| compound | symmetry | theory | result |
|---|---|---|---|
| Zr3Pt2NiGe3 | P3m1 | r2SCAN-L | mean electron effective mass 1.17 electron masses |
| Pd7Pb | Fm-3m, no. 225 | GFN1-xTB (tight binding) | longitudinal speed of sound in a polycrystal 3.885 km/s; transverse speed of sound in a polycrystal 1.584 km/s; elastic Debye temperature 210.2 K |
| RuPtAg2Al4 | P4mm | HSE06 | density of states within about 0.2 eV of the Fermi level 0.167 states/eV per atom |
| CuZrN2 | P3m1 | BLYP | density of states within about 0.2 eV of the Fermi level 1.019 states/eV per atom; mean Fermi velocity 2.251 10⁵ m/s |